MACE-MPA-0 (machine-learned potential) run on orthorhombic Sn2SrCaO6 in Amm2, No. 38 finished: softest optical mode frequency at q = 0 (negative if unstable) = -90.28 cm^-1
PET-OMat-S (machine-learned potential) run on monoclinic CuNiRh2 in Cm, No. 8 finished: softest optical mode frequency at q = 0 (negative if unstable) = 100.5 cm^-1